compound  space group  system  functional  result
Mg2YPd4Al intermetallic  R-3m  (10-10) surface plane, 6.5 Å thick layer  PET-OMAD-S (machine-learned potential)  surface formation energy 1.34 J/m2
silicon diselenide (SiSe2)  P-4m2  isolated sheet, layer count 1  SCAN+rVV10  EA 3.63 eV